Calculated properties

## non-crystalline InGaZnO₄, O atom (bonded to 1 In, 1 Ga and 1 Zn; 3.32 Å from the defect) at an O vacancy (charge 0; the missing O was bonded to 1 In and 3 Zn; nearest metals Zn at 1.7 Å, Zn at 1.9 Å, In at 2.0 Å, Zn at 2.5 Å and Ga at 3.5 Å)
LAK on r2SCAN geometries results
remark: such values missed their lab check; a learned potential made the glass; it may ionize in a larger cell
quadrupole coupling C_Q of ¹⁷O: 4.06 MHz

## amorphous phase of In-Ga-Zn-O with 4:1:1 cation stoichiometry, O atom (bonded to 3 In; to 3 In and 1 Zn without the defect; 3.46 Å from the defect) at interstitial H (charge -1; as H on metal; nearest metals In at 1.8 Å, In at 2.5 Å, In at 2.9 Å, Zn at 3.3 Å and Zn at 3.5 Å)
HSE06 on r2SCAN geometries results
remark: such values missed their lab check; a learned potential made the glass; usually not the lowest form at this charge; includes a lasting rearrangement of the glass
quadrupole coupling C_Q of ¹⁷O: 5.15 MHz